Calculated properties

Q: What does transition-state theory on rev-vdW-DF2//r²SCAN+rVV10 (no better than guessing on published processes) give for the initial uptake of HfCl4 with no inhibitor on bare Cu(111) versus α-cristobalite SiO2(101) with 4.9 single silanols per nm² (precursor partial pressure 10 Pa) (remark: this method missed its lab check on sticking probabilities; first steps on ideal surfaces, not a film's selectivity; the limits are for a further step that takes 1 s or no time; this approach missed its lab check on selectivity; uptake on hydroxylated cristobalite may be too high)?
A: The lower limit of log10 of the uptake rate on Cu(111) over that on hydroxylated cristobalite (150 °C) is -8.8, the lower limit of log10 of the uptake rate on Cu(111) over that on hydroxylated cristobalite (250 °C) is -10.2, the lower limit of log10 of the uptake rate on Cu(111) over that on hydroxylated cristobalite (350 °C) is -10.9, the upper limit of log10 of the uptake rate on Cu(111) over that on hydroxylated cristobalite (150 °C) is 0.0, the upper limit of log10 of the uptake rate on Cu(111) over that on hydroxylated cristobalite (250 °C) is 0.0 and the upper limit of log10 of the uptake rate on Cu(111) over that on hydroxylated cristobalite (350 °C) is 0.1.